Al2AsBi (I-42d), (110) surface, 8.5 Å film
functional: DFT-LDA
conduction band minimum below the vacuum level: 4.19 eV

AgBi2O3F (P21/m), (010) surface, 3.5 Å film
functional: DFT-LDA
conduction band minimum below the vacuum level: 2.83 eV